Crystal  Case  Theory  Remark  Trap depth Ec − Et (0/2−) [eV]
O_i in a-In-Ga-O (In:Ga = 1:2)  at a site where it relaxes in charge state 0 to a peroxide ion, with O–Ga bonds of 1.88 and 2.12 Å on one O and 2.00 and 2.01 Å on the other  r2SCAN  a learned potential made the glass; not checked against measurements, and a related check on crystals missed; the RPA puts such levels lower in energy; one site in one model; includes a lasting rearrangement of the glass  1.34